Simulation summary

compound	theory	E − E_start [eV]
Ru: the Ru(0001) surface with 2 O and 1 H added, structure 756e19	PBEsol	-0.98
MgO: MgO with 1 C, 1 O and 3 H added, and 1 Mg removed, in charge state +1, structure 78941d	r2SCAN meta-GGA	-0.61
Si: silicon with 1 C, 1 F and 1 H added, and 3 Si removed, in charge state −1, structure db6ea8	PBEsol	-2.40
Cu: the Cu(111) surface with 2 C and 2 O added, and 1 Cu removed, structure 357b64	PBEsol	-2.19
In2O3: In2O3 with 1 N and 2 H added, in charge state −1, structure 776a2a	r2SCAN meta-GGA	-3.04
GaN: GaN with 2 Ga and 1 Mg added, in charge state +2, structure b66c9e	PBEsol	0.88
HfO2: polar orthorhombic HfO2 with 1 Al, 1 La and 1 O added, and 2 Hf removed, in charge state −2, structure 048ead	PBEsol	-0.17
MoS2: monolayer MoS2 with 1 Cl, 1 N and 1 H added, and 1 S removed, structure f4a218	r2SCAN meta-GGA	-5.99
TiN: the TiN(001) surface with 1 N, 1 O and 2 H added, structure 08a0b0	PBEsol	-4.52
SiO2: α-quartz with 1 N and 3 H added, in charge state +1, structure 74dbec	r2SCAN meta-GGA	-6.55
WSe2: monolayer WSe2 with 2 Nb added, and 1 Se and 2 W removed, structure f6469d	PBEsol	-0.08
ZrO2: monoclinic ZrO2 with 2 Al and 1 Cl added, and 2 Zr removed, in charge state −1, structure db5f27	PBEsol	-1.12